Hf₃ZrO₈ (space group P-4m2), biaxial ε∥ = +1.2%, (001) plane | PET-OMAD-S (machine-learned potential) | ΔE vs. the undeformed cell: 5.342 meV/atom | mean in-plane stress (negative in compression): 6.481 GPa
Hf3Zr2CN4 (space group Immm), +2.4% biaxial strain in the (001) plane | MACE-MPA-0 (machine-learned potential) | ΔE vs. the undeformed cell: 21.51 meV/atom | mean in-plane stress (negative in compression): 11.55 GPa